Computed values

Compound & Symmetry & Case & Functional & Surface energy per unit area [J m-2] \\
\hline
LaPdAgSn2 & P4/nmm & (100) surface, 9.1 Å film & MACE-MPA-0 (machine-learned potential) & 0.85 \\